DFT results

Formula	Symmetry	Case	Functional	Remark	Result
orthorhombic Mn2FeNi3	Pmmm, orthorhombic	[010]–[100] shear strain: +4.5%	MEAM (force field)	doubtful: it relaxed to a cell whose proportions differ from the given one's by over 8%	strain-induced change in total energy 6.044 meV atom⁻¹; shear component of the stress tensor 3.681 GPa
AlN	Fm-3m	-3% biaxial strain in the (110) plane	CHGNet 0.3.0 (machine-learned potential)	-	strain-induced change in total energy 25.52 meV atom⁻¹; direction-averaged in-plane stress σip (positive for tension) -18.22 GPa
BN	-	sheet, +1.6% biaxial strain in its plane	Tersoff (force field)	-	strain-induced change in total energy 15.00 meV atom⁻¹; average in-plane stress σ2D (+ tensile, − compressive) 5.352 N/m
MoIr	R-3m	+1.5% biaxial strain in the (0001) plane	SevenNet-0 (machine-learned potential)	-	strain-induced change in total energy 8.778 meV atom⁻¹; direction-averaged in-plane stress σip (positive for tension) 6.150 GPa
cubic In4AsN3	P-43m, cubic	uniaxial strain ε = +1.5% along [111]	GFN1-xTB (tight binding)	-	strain-induced change in total energy 0.611 meV atom⁻¹; axial stress under uniaxial loading (tensile positive) 0.695 GPa
orthorhombic Cd3Mg4O7	Imm2, orthorhombic	+1% [010] uniaxial strain, lateral dimensions fixed	PET-OMat-S (machine-learned potential)	-	strain-induced change in total energy 0.712 meV atom⁻¹; axial stress under uniaxial loading (tensile positive) 1.622 GPa
rhombohedral TaZrSi2	R-3m, rhombohedral	ε_biax = +2% in the (0001) plane	WC	doubtful: it includes the strain energy of another functional's geometry	strain-induced change in total energy 4.230 meV atom⁻¹
Re2MoO9	P4/mmm	+2.4% biaxial strain in the (001) plane	PET-MAD-S 1.6 (machine-learned potential)	-	strain-induced change in total energy 28.42 meV atom⁻¹; direction-averaged in-plane stress σip (positive for tension) 13.51 GPa